compound	space group	method	atomic volume [Å³ per atom]
AuGe6P6	C2/m	DFT-r2SCAN	22.2
silver scandium telluride AgSc2Te3	C2/m	DFT-r2SCAN	26.4
Mn3Pd2	P2/m	r²SCAN+rVV10	14.5
Mg2Al2Te2Se3	P-3m1	r²SCAN+rVV10	26.0
titanium aluminum tin nitride Ti4AlSn2N2	P-6m2	DFT-r2SCAN	15.0
K3Na3Sb2O8	P2	DFT-PBEsol	14.2
bismuth hafnium zirconium oxide BiHf7Zr8O32	Cmm2	DFT-r2SCAN	11.4
potassium aluminum germanide KAl3Ge	P4/nmm	r²SCAN+rVV10	21.2
zirconium tungsten carbide ZrWC2	R-3m	DFT-r2SCAN	11.5
intermetallic MgIrAl2	Fm-3m	r²SCAN+rVV10	14.6
bismuth indium iridium oxide Bi12In19IrO48	P-1	r²SCANh	14.7
nickel telluride NiTe3	P-3m1	r²SCAN+rVV10	24.6